Computed values

GGA-PBEsol predicts that Ba₂Bi(1 0 0) (I4/mmm) (10.4 Å thin film) has a surface energy σ of 0.4 J/m2.